Calculated properties

formula; symmetry; system; method; remark; result
NbRu2In; Fm-3m; constrained to the HfRu2In lattice; TM; -; density of states within about 0.2 eV of the Fermi level 0.087 states/eV per atom
MgHfFe4; F-43m; -; PBEsol; -; "density of states within about 0.2 eV of the Fermi level 0.750 states/eV per atom; spin polarisation near the Fermi level 18.28 %; shear modulus (Hill average) 90.77 GPa; Young's modulus (Hill average) 230.6 GPa; elastic constant C11 269.9 GPa; elastic constant C12 116.1 GPa"
Mg2In; I4/mmm; -; OFR2; doubtful; density of states within about 0.2 eV of the Fermi level 0.368 states/eV per atom
Al2AsSb; R-3m; -; HSE06; -; "density of states within about 0.2 eV of the Fermi level 0.295 states/eV per atom; mean Fermi velocity 10.03 10⁵ m/s"
InAu2Sb; Pm; uniaxial strain ε = -0.75% along [010]; r2SCAN; -; "density of states within about 0.2 eV of the Fermi level 0.383 states/eV per atom; mean Fermi velocity 9.423 10⁵ m/s; energy relative to the unstrained cell 0.174 meV/atom; uniaxial stress, positive in tension -0.322 GPa"
HgSbAs; R3m; -; WC; -; "density of states within about 0.2 eV of the Fermi level 0.375 states/eV per atom; mean Fermi velocity 9.433 10⁵ m/s"
In4SSe; C2/m; -; r²SCAN+SOC; -; density of states within about 0.2 eV of the Fermi level 0.282 states/eV per atom
rhombohedral Ni3C; -; +2.4% biaxial strain in (0001), no Poisson relaxation; r2SCAN; -; "density of states within about 0.2 eV of the Fermi level 0.634 states/eV per atom; energy relative to the unstrained cell 15.06 meV/atom; mean in-plane stress, positive in tension 9.722 GPa"